With DFT-PBE, we obtain for MnFeNi2 (space group I-4m2) a formation energy of 0.01 eV/atom.

Calculations on AgCuIn$_{6}$ (space group C2/m) with DFT-PBEsol yield a formation energy of 0.05 eV/atom.